With DFT (r2SCAN), we obtain for IrCo2PdGa4 (R-3m, No. 166) a density of 10.94 g/cm³, a mean distance to the nearest neighbour of 2.563 Å, a lattice constant a of 4.215 Å, a lattice constant c of 20.57 Å and a mean distance from the Pd site to its 8 nearest neighbours of 2.588 Å.
With DFT (r2SCAN), we obtain for Cs2CuF4 (I4/mmm, No. 139) a density of 5.097 g/cm³, a mean distance to the nearest neighbour of 2.282 Å, a lattice constant a of 4.321 Å, a lattice constant c of 14.14 Å and a mean distance from the Cu site to its 6 nearest neighbours of 2.072 Å. Experiment gives it a = 4.408, c = 14.03 Å (K2NiF4 type).
Calculations on SrTaBr7 (P2_1/m, No. 11) with DFT (r2SCAN) yield a density of 3.781 g/cm³, a mean distance to the nearest neighbour of 2.587 Å, a lattice constant a of 8.917 Å, a lattice constant b of 9.379 Å, a lattice constant c of 8.951 Å and a β of the conventional cell of 103.8 °.
With DFT (r2SCAN), we obtain for TaCoIr (P6_3/mmc, No. 194) a density of 17.35 g/cm³, a mean distance to the nearest neighbour of 2.517 Å, a lattice constant a of 4.234 Å, a lattice constant c of 5.327 Å and a mean distance from the Ir site to its 12 nearest neighbours of 2.764 Å.